Computed values

ZnMoN₂ (P6₃mc)
functional: DFT (r2SCAN)
remark: without LO-TO splitting
ω_max(Γ): 870 cm-1

Mg₄NbPN₆ (Cm)
functional: LAK
hole effective mass (harmonic mean over directions): 1.675 mₑ

CaMg₃Rh₄N₄ (I4̄2m)
functional: PET-MAD-S 1.6 (machine-learned potential)
average volume per atom: 13.8 A^3/atom

VCo₃Si₄ (R3)
functional: DFT (r2SCAN)
remark: without LO-TO splitting
ω_max(Γ): 460 cm-1

Zr₃W (Pm3̄n)
functional: hybrid DFT (HSE06)
calculated band gap Eg: 0.00 eV

ordered Hg₀.₅Cd₀.₅Se (P3m1), on the lattice of HgZnSe2
functional: DFT (PBEsol)
remark: without LO-TO splitting
ω_max(Γ): 222 cm-1

YSH (P6₃/mmc), +2% biaxial strain in the (11-20) plane
functional: hybrid DFT (HSE06)
unit cell dimension a: 3.800 Å
lattice parameter c: 7.538 Å
density: 4.360 g/cm^3
mean NN distance: 2.399 Å
shortest Y nearest-neighbour distance: 2.167 Å
longest Y–neighbour distance in the first coordination sphere: 2.202 Å

Ag₂CuAl₃ (Cmmm)
functional: optB88-vdW
near-Fermi-level density of states (DOS, window half-width ≈ 0.2 eV): 0.382 states/eV per atom

Zn₄OS₃ (Pmn2₁)
functional: SevenNet-l3i5 (machine-learned potential)
average volume per atom: 18.0 A^3/atom

V5WN6 (P-62m)
functional: DFT (r2SCAN)
transverse elastic wave velocity in the polycrystal: 5.911 km s⁻¹
Debye temperature from elastic constants: 939.0 K

SrAl2O4 (P6322)
functional: DFT (PBEsol)
formation enthalpy: -3.04 eV per atom
experiment: SrAl2O4 (α, P21): formation enthalpy = -2338.9 kJ/mol (298 K)

YSc2Ga2N5 (I4/mmm)
functional: hybrid DFT (HSE06)
calculated smallest valence-to-conduction band gap at the same k-point: 1.283 eV
hole effective mass (harmonic mean over directions): 0.351 mₑ